{"formula": "monoclinic PdGeS4", "sg": "P2/m", "xc": "r²SCAN+D3(BJ)", "volume per atom [Å³ per atom]": 19.0}
{"formula": "cubic Zn2PtCo", "sg": "Fm-3m", "xc": "HSE06", "remark": "doubtful", "N(E) within ~0.4 eV of EF [states/eV per atom]": 0.318}
{"formula": "triclinic Al11MnLa", "sg": "P-1", "case": "Hg-on-Al substitution (next to 10 Al), 1 out of 22", "xc": "v2-sregTM", "N(E) within ~0.4 eV of EF [states/eV per atom]": 0.463}
{"formula": "Hf4TaSe5Te5", "sg": "P3m1", "case": "La substituting for Hf (site 4 of 4), 1 in 12", "xc": "optB88-vdW", "N(E) within ~0.4 eV of EF [states/eV per atom]": 0.310}